Relaxed structures from a DFT study of these cases:
- an O vacancy with added H near the interface of orthorhombic Hf0.5Zr0.5O2(100) on amorphous SiO2
- an O vacancy near the interface of orthorhombic Hf0.5Zr0.5O2(100) on amorphous SiO2

They can include metastable forms and reference structures, such as a clean host or a free molecule. Learned potentials proposed many of the starting structures, and made any amorphous part.

A periodic cell (HHf25O173Si37Zr25, charge +2, net moment 1 μB), relaxed in r2SCAN:
261
Lattice="11.3069 0 0 0.0483 11.343 0 0 0 25.8547" pbc="T T T"
O 0.675 1.125 0.043
O 2.977 5.977 0.051
O 5.069 7.606 0.148
O 9.776 7.938 0.074
O 6.754 1.071 0.225
O 0.492 6.797 0.246
O 7.359 8.87 0.167
O 11.263 10.159 0.172
O 9.361 1.892 0.257
O 2.572 10.834 0.253
O 4.96 4.147 0.356
Hf 3.622 9.108 0.816
Zr 9.194 4.15 0.96
Hf 1.234 5.058 1
Hf 6.003 2.842 1.325
Zr 4.646 5.813 1.304
Zr 6.756 10.623 1.304
Hf 10.368 0.542 1.427
Zr 2.361 1.458 1.351
Hf 8.211 7.39 1.35
Zr 11.318 8.47 1.373
H 4.329 1.756 1.804
O 6.605 6.2 1.842
O 8.714 10.79 1.769
O 11.024 3.867 1.907
O 1.957 8.671 1.896
O 7.667 3.38 2.429
O 5.124 10.159 2.395
O 0.689 1.084 2.527
O 2.1 3.179 2.517
O 2.935 5.519 2.487
O 8.905 5.62 2.571
O 4.19 7.801 2.572
O 9.747 7.968 2.607
O 6.371 1.124 2.752
O 0.608 6.5 2.844
O 7.355 8.814 2.832
O 10.956 10.206 2.754
O 2.851 0.074 2.899
O 5.224 4.153 2.935
O 9.705 1.716 3.062
Zr 2.423 7.394 3.616
Zr 0.183 2.882 3.67
Zr 7.058 5.163 3.657
Zr 4.66 0.581 3.775
Zr 9.189 9.727 3.761
Hf 5.613 8.614 3.936
Hf 7.922 1.864 4.039
Hf 3.412 4.114 4.012
Hf 10.251 6.374 4.046
Hf 1.181 10.941 4.035
O 5.822 6.588 4.443
O 3.635 2.12 4.549
O 10.341 4.326 4.529
O 1.304 8.892 4.495
O 8.042 11.168 4.513
O 2.758 5.858 5.042
O 5.053 10.365 5.03
O 0.495 1.315 5.067
O 7.266 3.596 5.051
O 9.562 8.136 5.08
O 1.663 3.593 5.226
O 8.447 5.877 5.214
O 3.918 8.136 5.218
O 10.703 10.428 5.294
O 6.171 1.32 5.375
O 6.985 8.856 5.596
O 2.536 11.155 5.64
O 9.178 2.07 5.732
O 4.69 4.332 5.705
O 0.214 6.589 5.678
Zr 2.31 1.863 6.323
Zr 9.086 4.128 6.332
Zr 4.566 6.394 6.284
Zr 0.062 8.677 6.306
Zr 6.857 10.916 6.338
Hf 8.098 7.474 6.618
Hf 3.628 9.721 6.638
Hf 10.352 0.689 6.66
Hf 5.824 2.934 6.685
Hf 1.345 5.18 6.66
O 6.417 6.283 7.1
O 1.917 8.615 7.123
O 4.125 1.791 7.22
O 10.938 4.024 7.161
O 8.682 10.877 7.168
O 0.837 1.163 7.613
O 9.886 7.989 7.646
O 7.605 3.47 7.715
O 3.122 5.714 7.655
O 5.388 10.27 7.659
O 8.765 5.732 7.843
O 4.268 8.021 7.847
O 11.024 10.263 7.846
O 1.983 3.443 7.941
O 6.52 1.194 7.996
O 0.738 6.308 8.326
O 7.491 8.629 8.289
O 9.757 1.801 8.415
O 5.219 4.003 8.421
O 3.049 10.859 8.358
Zr 6.931 5.257 8.94
Zr 2.503 7.464 8.898
Zr 9.21 9.775 8.921
Zr 4.747 0.68 9
Zr 0.178 2.929 8.984
Hf 10.204 6.456 9.2
Hf 1.214 10.861 9.175
Hf 5.686 8.739 9.311
Hf 7.922 1.963 9.379
Hf 3.415 4.061 9.388
O 1.195 8.799 9.64
O 5.687 6.649 9.678
O 10.296 4.392 9.82
O 3.517 2.003 10.007
O 8.273 11.313 9.963
O 0.613 1.253 10.127
O 9.598 8.19 10.234
O 2.72 5.856 10.256
O 5.137 10.493 10.271
O 7.292 3.738 10.414
O 8.403 6.014 10.407
O 10.705 10.417 10.381
O 3.886 8.237 10.535
O 6.179 1.487 10.649
O 1.594 3.58 10.644
O 7.03 8.985 10.918
O 11.307 6.579 11.02
O 4.657 4.331 11.062
O 2.239 10.863 11.128
O 9.159 2.238 11.152
Zr 9.031 4.315 11.518
Zr 4.442 6.44 11.472
Zr 0.143 8.701 11.466
Zr 2.168 1.578 11.554
Hf 10.005 0.447 11.699
Zr 6.741 10.987 11.709
Hf 1.222 5.305 11.887
Hf 8.239 7.598 11.854
Hf 5.892 3.072 12.151
O 6.378 6.426 12.157
O 1.844 8.243 12.278
Hf 3.354 9.546 12.34
O 10.863 4.024 12.525
O 0.268 1.513 12.63
O 8.469 11.138 12.602
O 3.007 5.83 12.859
O 9.899 8.218 12.887
O 3.473 0.977 12.973
O 8.775 5.849 13.002
O 10.99 10.359 12.961
O 5.184 10.399 13.105
O 6.081 1.289 13.165
O 7.445 3.851 13.234
O 4.61 7.788 13.19
O 1.888 3.293 13.294
Si 0.269 2.905 13.438
O 7.285 8.347 13.52
O 4.518 3.431 13.595
Si 6.106 7.29 13.58
Si 4.795 0.507 13.811
O 0.798 5.877 13.803
Si 10.351 9.305 14.037
Si 7.813 5.191 14.164
O 2.702 9.881 14.188
Si 3.154 3.512 14.423
Si 2.28 6.137 14.359
O 6.497 6.076 14.624
O 0.322 8.726 14.822
O 11.007 2.697 14.881
O 9.214 9.616 15.136
O 2.884 4.892 15.207
O 2.554 7.46 15.215
Si 1.884 8.942 15.208
O 4.738 0.635 15.431
O 2.854 2.337 15.495
O 8.707 4.976 15.481
O 0.37 0.283 15.963
Si 11.068 1.756 16.199
Si 4.079 1.788 16.398
O 9.544 7.348 16.433
O 9.526 1.551 16.623
O 5.06 3.085 16.569
Si 9.231 8.936 16.626
Si 9.431 5.761 16.718
O 1.795 9.56 16.72
O 10.827 5.007 17.05
Si 0.549 10.502 17.154
O 0.574 2.622 17.293
O 7.502 2.999 17.39
O 7.804 9.123 17.412
O 10.459 9.683 17.4
Si 6.034 3.499 17.793
O 3.639 1.341 17.9
Si 8.74 2.129 17.907
Si 11.121 3.798 18.107
O 8.626 5.544 18.081
O 6.075 5.083 18.154
O 0.782 0.016 18.506
O 9.78 3.085 18.717
O 8.185 0.879 18.751
Si 7.127 8.878 18.889
Si 7.327 5.757 18.974
O 5.543 2.654 19.087
O 5.529 9.115 19.191
O 0.74 4.303 19.306
O 7.28 7.327 19.266
Si 4.208 1.787 19.371
O 1.383 6.871 19.651
O 7.925 9.851 19.907
O 0.615 9.326 19.991
Si 0.37 10.906 19.986
Si 8.572 11.319 20.039
O 4.588 0.477 20.217
Si 1.209 5.417 20.339
O 10.146 11.222 20.264
O 3.26 2.636 20.398
O 7.488 4.976 20.374
O 3.149 8.733 20.41
Si 1.621 8.214 20.526
Si 4.755 8.798 20.597
O 2.645 5.074 20.978
O 1.153 0.317 21.143
O 7.948 0.737 21.32
O 5.102 4.292 21.254
O 5.274 7.418 21.283
Si 3.579 3.862 21.432
O 0.172 5.54 21.59
Si 6.634 4.538 21.663
O 5.113 9.9 21.745
Si 4.684 0.116 21.794
O 1.129 7.936 22.058
O 7.283 3.186 22.241
Si 7.247 1.597 22.444
O 3.311 0.33 22.601
Si 1.718 0.516 22.617
O 5.733 1.054 22.592
O 6.608 5.72 22.776
Si 0.487 6.615 22.762
Si 5.571 6.961 22.803
O 3.363 3.563 23.027
O 1.393 1.982 23.245
O 4.193 6.582 23.551
O 1.673 6.119 23.742
O 10.473 6.792 23.675
O 6.271 8.165 23.666
O 1.158 10.814 23.713
O 8.085 1.347 23.818
Si 2.438 2.847 24.129
Si 2.907 6.831 24.504
O 2.76 8.372 24.998
Si 5.999 8.643 25.154
Si 7.951 1.885 25.301
O 3.251 2.018 25.296
Si 10.28 6.446 25.253
Si 1.148 10.993 25.302
O 1.737 3.67 25.365
O 10.752 4.813 25.536
O 5.283 10.056 25.565
O 7.481 3.399 25.664
O 8.697 5.885 25.791

A periodic cell (HHf25O173Si37Zr25, charge +3), relaxed in r2SCAN:
261
Lattice="11.3069 0 0 0.0483 11.343 0 0 0 25.8547" pbc="T T T"
O 2.84 5.973 0.13
O 4.867 7.578 0.112
O 11.139 10.287 0.056
O 7.248 8.669 0.159
O 9.291 1.861 0.3
O 4.844 4.154 0.315
O 0.328 6.785 0.252
O 2.416 10.874 0.274
O 6.749 1.03 0.579
Hf 3.376 9.146 0.789
Zr 2.3 1.915 0.941
Zr 9.149 4.059 0.941
Hf 1.081 5.009 0.938
H 4.573 0.761 1.21
Zr 11.22 8.582 1.164
Hf 5.885 2.933 1.335
Zr 4.635 5.862 1.25
Zr 6.93 10.39 1.312
Hf 8.236 7.277 1.361
Hf 10.469 0.624 1.465
O 8.831 10.754 1.727
O 4.354 1.484 1.824
O 10.955 3.609 1.8
O 6.591 6.121 1.808
O 1.816 8.38 1.827
O 2.102 3.475 2.397
O 0.964 1.103 2.482
O 7.62 3.172 2.508
O 9.862 7.904 2.549
O 8.883 5.533 2.566
O 4.253 8.214 2.562
O 3.276 5.762 2.691
O 11.025 10.223 2.695
O 7.435 8.722 2.791
O 5.683 10.629 2.786
O 5.242 4.078 2.945
O 0.689 6.07 2.887
O 2.952 10.684 2.993
O 9.84 1.623 3.144
Zr 0.287 2.9 3.649
Zr 2.531 7.481 3.629
Zr 7.047 5.139 3.695
Zr 9.272 9.699 3.76
Zr 4.267 0.392 3.952
Hf 3.408 4.212 4.04
Hf 10.338 6.295 4.005
Hf 5.699 8.689 4
Hf 1.191 10.907 4.004
Hf 8.09 1.886 4.17
O 3.47 2.152 4.43
O 5.875 6.63 4.414
O 8.088 11.19 4.427
O 10.306 4.232 4.5
O 1.255 8.835 4.497
O 9.613 8.121 5.037
O 0.537 1.327 5.064
O 7.318 3.627 5.116
O 2.742 5.926 5.129
O 6.202 1.354 5.192
O 1.667 3.656 5.222
O 8.489 5.883 5.202
O 3.972 8.138 5.214
O 5.085 10.326 5.209
O 10.733 10.423 5.277
O 2.689 11.222 5.549
O 7.101 8.912 5.58
O 4.715 4.345 5.67
O 0.167 6.54 5.71
O 9.212 2.076 5.798
Zr 2.316 1.924 6.321
Zr 4.583 6.41 6.31
Zr 0.081 8.647 6.308
Zr 6.879 10.976 6.315
Zr 9.126 4.186 6.366
Hf 8.144 7.48 6.605
Hf 10.414 0.667 6.68
Hf 5.875 2.946 6.667
Hf 1.377 5.213 6.694
Hf 3.678 9.729 6.707
O 4.173 1.778 7.132
O 6.452 6.287 7.076
O 1.946 8.628 7.113
O 8.711 10.872 7.132
O 10.975 4.03 7.174
O 0.895 1.149 7.609
O 9.908 7.997 7.641
O 7.655 3.488 7.733
O 3.174 5.72 7.7
O 5.466 10.286 7.714
O 8.797 5.752 7.85
O 4.304 8.039 7.847
O 11.051 10.268 7.844
O 6.559 1.229 7.912
O 2.018 3.453 7.93
O 0.769 6.342 8.341
O 7.525 8.601 8.295
O 9.806 1.788 8.418
O 5.25 3.998 8.388
O 3.082 10.876 8.35
Zr 6.958 5.274 8.947
Zr 2.532 7.488 8.927
Zr 9.217 9.784 8.919
Zr 4.798 0.703 8.993
Zr 0.204 2.947 8.997
Hf 10.232 6.477 9.223
Hf 1.24 10.874 9.19
Hf 5.731 8.761 9.332
Hf 7.964 1.982 9.374
Hf 3.448 4.091 9.387
O 1.217 8.818 9.645
O 5.707 6.658 9.667
O 10.329 4.409 9.828
O 8.252 11.317 9.911
O 3.54 2.015 9.97
O 0.638 1.271 10.127
O 9.624 8.211 10.239
O 2.735 5.88 10.269
O 5.147 10.525 10.284
O 7.322 3.757 10.417
O 8.433 6.028 10.417
O 10.721 10.44 10.383
O 3.915 8.258 10.526
O 6.202 1.513 10.603
O 1.631 3.596 10.639
O 7.057 9.005 10.922
O 4.688 4.356 11.039
O 11.329 6.597 11.035
O 9.189 2.245 11.134
O 2.262 10.886 11.123
Zr 2.205 1.602 11.55
Zr 9.052 4.332 11.536
Zr 4.46 6.467 11.476
Zr 0.166 8.722 11.487
Hf 10.059 0.468 11.714
Zr 6.762 11.015 11.702
Hf 1.242 5.315 11.904
Hf 8.265 7.614 11.871
Hf 5.918 3.102 12.142
O 6.396 6.45 12.155
O 1.878 8.274 12.272
Hf 3.386 9.582 12.358
O 10.881 4.028 12.54
O 0.318 1.527 12.63
O 8.497 11.161 12.572
O 3.032 5.85 12.859
O 9.922 8.235 12.898
O 3.508 0.993 12.962
O 8.792 5.864 13.019
O 11.003 10.375 12.98
O 6.109 1.318 13.133
O 5.223 10.427 13.121
O 7.465 3.871 13.231
O 4.632 7.821 13.182
O 1.9 3.324 13.306
Si 0.287 2.909 13.46
O 7.307 8.365 13.522
O 4.536 3.461 13.569
Si 6.123 7.312 13.582
Si 4.833 0.542 13.814
O 0.826 5.904 13.808
Si 10.37 9.314 14.063
Si 7.824 5.207 14.182
O 2.721 9.914 14.19
Si 3.181 3.548 14.418
Si 2.309 6.166 14.364
O 6.502 6.093 14.62
O 0.352 8.732 14.82
O 10.972 2.654 14.875
O 2.921 4.925 15.206
O 2.596 7.492 15.205
Si 1.911 8.965 15.213
O 9.232 9.609 15.164
O 4.789 0.704 15.428
O 2.887 2.37 15.48
O 8.69 4.979 15.511
O 0.339 0.259 15.972
Si 11.036 1.731 16.213
Si 4.113 1.851 16.399
O 9.545 7.333 16.436
O 5.082 3.156 16.587
O 9.505 1.531 16.681
Si 9.243 8.917 16.656
O 1.821 9.572 16.723
Si 9.428 5.754 16.752
O 10.827 4.993 17.047
Si 0.557 10.486 17.166
O 0.571 2.605 17.276
O 7.522 3.058 17.41
O 10.487 9.64 17.421
O 7.827 9.101 17.461
Si 6.054 3.548 17.83
O 3.629 1.407 17.882
Si 8.731 2.162 17.954
Si 11.144 3.789 18.103
O 8.654 5.561 18.138
O 6.112 5.117 18.255
O 0.845 11.326 18.518
O 9.807 3.097 18.742
O 8.107 0.977 18.841
Si 7.122 8.871 18.93
O 5.552 2.666 19.093
Si 7.379 5.774 19.073
O 5.499 9.007 19.16
O 0.804 4.294 19.268
Si 4.212 1.804 19.36
O 7.364 7.347 19.383
O 1.347 6.877 19.676
O 7.801 9.933 19.944
Si 0.332 10.93 19.997
Si 8.467 0.026 20.089
O 4.571 0.436 20.118
O 0.597 9.359 20.129
O 10.089 11.197 20.188
Si 1.226 5.4 20.33
O 3.3 2.624 20.447
O 3.117 8.72 20.428
O 7.544 4.991 20.482
Si 1.593 8.203 20.578
Si 4.726 8.749 20.576
O 2.662 5.075 20.986
O 1.037 0.468 21.114
O 5.137 4.307 21.234
O 5.193 7.367 21.3
O 8.017 0.769 21.442
Si 3.617 3.879 21.451
O 0.165 5.466 21.57
Si 4.649 0.079 21.694
Si 6.641 4.546 21.74
O 5.136 9.879 21.678
O 1.128 7.849 22.109
O 7.256 3.19 22.374
O 3.255 0.232 22.464
O 5.653 1.067 22.487
Si 7.176 1.587 22.507
Si 1.703 0.601 22.552
Si 0.437 6.525 22.759
Si 5.451 6.944 22.83
O 6.524 5.73 22.86
O 3.46 3.641 23.069
O 1.493 2.07 23.209
O 4.068 6.562 23.583
O 10.39 6.697 23.633
O 1.105 10.907 23.647
O 6.079 8.205 23.681
O 1.561 6.02 23.815
O 7.816 1.219 23.975
Si 2.595 2.824 24.15
Si 2.783 6.787 24.544
O 2.575 8.35 24.993
O 3.4 1.765 25.09
Si 10.184 6.4 25.214
Si 5.846 8.602 25.193
Si 1.069 11.097 25.222
Si 7.836 1.797 25.442
O 1.866 3.554 25.488
O 10.688 4.761 25.543
O 7.378 3.338 25.717
O 0.585 1.236 25.798
O 8.643 5.82 25.779
O 9.655 7.939 25.827
O 5.214 10.017 25.768

A periodic cell (HHf25O173Si37Zr25, charge +4, net moment 1 μB), relaxed in r2SCAN:
261
Lattice="11.3069 0 0 0.0483 11.343 0 0 0 25.8547" pbc="T T T"
O 0.665 1.126 0.036
O 2.965 5.984 0.046
O 9.762 7.941 0.076
O 6.744 1.077 0.238
O 5.053 7.611 0.151
O 7.339 8.873 0.183
O 11.254 10.165 0.177
O 9.347 1.903 0.277
O 0.473 6.792 0.255
O 2.559 10.84 0.258
O 4.934 4.141 0.371
Hf 3.602 9.109 0.801
Hf 1.227 5.037 0.938
Zr 9.185 4.151 0.955
Zr 2.349 1.458 1.337
Hf 5.995 2.843 1.325
Zr 4.628 5.819 1.296
Hf 8.197 7.393 1.347
Zr 6.738 10.629 1.302
Hf 10.362 0.537 1.414
Zr 11.308 8.466 1.37
H 4.319 1.754 1.813
O 8.701 10.793 1.784
O 11.02 3.887 1.917
O 6.588 6.205 1.853
O 1.948 8.691 1.913
O 7.656 3.386 2.439
O 5.117 10.171 2.415
O 0.674 1.087 2.519
O 2.099 3.163 2.535
O 2.911 5.523 2.483
O 8.89 5.625 2.587
O 4.185 7.805 2.589
O 9.727 7.979 2.606
O 6.363 1.134 2.766
O 10.951 10.207 2.762
O 2.839 0.089 2.914
O 0.592 6.553 2.871
O 7.343 8.815 2.865
O 5.213 4.161 2.95
O 9.7 1.719 3.075
Zr 7.043 5.168 3.647
Zr 2.405 7.4 3.602
Zr 0.17 2.886 3.654
Zr 9.175 9.739 3.745
Zr 4.651 0.585 3.772
Hf 5.597 8.62 3.938
Hf 7.915 1.87 4.032
Hf 3.397 4.118 3.995
Hf 10.235 6.387 4.037
Hf 1.175 10.946 4.026
O 10.336 4.337 4.545
O 5.818 6.598 4.466
O 1.306 8.908 4.526
O 8.03 11.173 4.537
O 3.635 2.127 4.577
O 2.751 5.861 5.04
O 0.497 1.318 5.072
O 7.264 3.602 5.06
O 9.548 8.147 5.086
O 5.047 10.374 5.052
O 1.652 3.597 5.234
O 8.431 5.891 5.237
O 3.911 8.141 5.248
O 10.688 10.438 5.3
O 6.158 1.329 5.388
O 9.173 2.078 5.747
O 4.684 4.341 5.713
O 0.198 6.601 5.696
O 6.961 8.865 5.66
O 2.529 11.163 5.661
Zr 2.313 1.869 6.309
Zr 9.082 4.136 6.317
Zr 4.564 6.39 6.267
Zr 0.054 8.685 6.285
Zr 6.845 10.928 6.333
Hf 10.353 0.696 6.641
Hf 1.339 5.183 6.632
Hf 8.094 7.476 6.615
Hf 3.621 9.729 6.636
Hf 5.818 2.943 6.673
O 6.41 6.305 7.129
O 10.928 4.036 7.183
O 1.903 8.637 7.156
O 8.671 10.889 7.187
O 4.12 1.808 7.26
O 0.828 1.177 7.623
O 3.107 5.726 7.649
O 7.597 3.476 7.723
O 9.866 8.008 7.659
O 5.384 10.276 7.709
O 11.024 10.266 7.85
O 1.979 3.452 7.945
O 8.768 5.736 7.859
O 4.259 8.035 7.887
O 6.505 1.198 8.011
O 0.734 6.328 8.327
O 9.75 1.797 8.44
O 5.221 4.037 8.421
O 7.483 8.634 8.4
O 3.051 10.877 8.371
Zr 6.922 5.263 8.921
Zr 2.471 7.465 8.876
Zr 9.214 9.803 8.896
Zr 4.734 0.684 9.005
Zr 0.176 2.939 8.969
Hf 10.217 6.466 9.183
Hf 1.208 10.899 9.152
Hf 5.647 8.747 9.303
Hf 7.91 1.965 9.359
Hf 3.414 4.075 9.357
O 5.7 6.686 9.709
O 1.214 8.825 9.706
O 10.345 4.426 9.864
O 3.531 2.026 10.02
O 8.217 11.284 9.989
O 0.599 1.273 10.146
O 2.727 5.861 10.244
O 9.601 8.202 10.245
O 7.302 3.741 10.412
O 8.425 6 10.401
O 10.691 10.437 10.39
O 5.071 10.481 10.384
O 1.605 3.579 10.643
O 3.853 8.254 10.561
O 6.173 1.503 10.657
O 0.069 6.658 11.034
O 4.674 4.359 11.056
O 6.989 8.971 11.1
O 2.246 10.922 11.062
O 9.149 2.234 11.157
Zr 2.166 1.619 11.544
Zr 9.04 4.292 11.516
Zr 4.439 6.434 11.459
Zr 0.118 8.766 11.465
Hf 10.028 0.478 11.72
Zr 6.782 11.069 11.746
Hf 8.292 7.537 11.778
Hf 1.201 5.28 11.865
Hf 5.899 3.101 12.137
Hf 3.522 9.712 12.133
O 6.399 6.417 12.179
O 1.931 8.445 12.377
O 10.858 4.007 12.533
O 8.495 11.189 12.65
O 0.275 1.507 12.657
O 2.974 5.866 12.82
O 3.487 0.857 12.931
O 9.855 8.239 12.863
O 8.809 5.87 12.996
O 10.984 10.345 12.974
O 6.091 1.315 13.168
O 7.43 3.9 13.248
O 4.622 7.801 13.176
O 5.24 10.397 13.176
O 1.885 3.28 13.295
Si 0.264 2.9 13.468
O 7.237 8.458 13.458
O 4.487 3.393 13.557
Si 6.085 7.284 13.559
Si 4.819 0.526 13.832
O 0.785 5.873 13.783
Si 10.309 9.296 14.042
O 2.556 9.816 13.983
Si 7.872 5.214 14.178
Si 2.267 6.125 14.336
Si 3.148 3.497 14.426
O 6.621 6.211 14.661
O 0.269 8.658 14.796
O 10.985 2.712 14.901
Si 1.829 8.894 15.139
O 9.16 9.566 15.135
O 2.903 4.897 15.174
O 2.557 7.455 15.172
O 4.727 0.653 15.439
O 2.841 2.327 15.491
O 8.752 4.971 15.484
O 0.353 0.297 15.937
Si 11.034 1.757 16.217
Si 4.068 1.808 16.421
O 9.56 7.334 16.441
O 9.496 1.534 16.632
O 5.032 3.117 16.564
O 1.834 9.605 16.592
Si 9.242 8.915 16.655
Si 9.451 5.75 16.751
O 10.841 4.995 17.082
Si 0.584 10.514 17.116
O 0.551 2.599 17.314
O 10.508 9.669 17.349
O 7.48 3.018 17.357
O 7.829 9.115 17.444
Si 6.021 3.523 17.793
O 3.628 1.348 17.907
Si 8.697 2.134 17.907
Si 11.106 3.776 18.141
O 8.618 5.54 18.089
O 6.072 5.104 18.161
O 0.92 11.31 18.479
O 9.746 3.078 18.717
O 8.105 0.902 18.752
Si 7.133 8.878 18.923
Si 7.326 5.761 18.997
O 5.534 2.666 19.076
O 5.528 9.096 19.189
O 0.727 4.263 19.34
O 7.307 7.329 19.301
Si 4.209 1.79 19.38
O 1.348 6.847 19.649
O 7.914 9.874 19.928
Si 8.521 0 20.022
O 0.586 9.306 19.991
Si 0.384 10.89 19.952
O 10.157 11.257 20.117
O 4.602 0.475 20.207
O 3.257 2.632 20.404
O 7.487 4.963 20.385
Si 1.192 5.398 20.354
O 3.129 8.707 20.377
Si 1.601 8.192 20.517
Si 4.733 8.777 20.586
O 2.635 5.072 20.988
O 1.137 0.298 21.133
O 8.033 0.759 21.338
O 5.1 4.291 21.251
O 5.26 7.403 21.278
Si 3.578 3.864 21.431
O 0.156 5.523 21.604
Si 6.629 4.532 21.675
O 5.077 9.879 21.736
Si 4.687 0.102 21.782
O 1.128 7.919 22.058
O 7.269 3.18 22.263
Si 7.267 1.587 22.445
O 3.313 0.345 22.586
Si 1.717 0.508 22.6
O 5.764 1.01 22.575
O 6.595 5.717 22.787
Si 0.47 6.607 22.764
Si 5.561 6.959 22.799
O 3.369 3.561 23.028
O 1.389 1.972 23.235
O 4.178 6.594 23.55
O 10.456 6.795 23.677
O 6.259 8.166 23.668
O 1.164 10.807 23.706
O 8.087 1.341 23.834
O 1.648 6.112 23.759
Si 2.441 2.832 24.11
Si 2.89 6.835 24.493
O 2.734 8.374 25.003
Si 10.262 6.447 25.25
Si 5.986 8.645 25.152
Si 7.941 1.889 25.306
O 3.26 1.995 25.281
Si 1.138 10.994 25.291
O 1.763 3.639 25.37
O 10.739 4.81 25.531
O 5.269 10.058 25.575
O 7.467 3.402 25.675
O 8.682 5.887 25.803
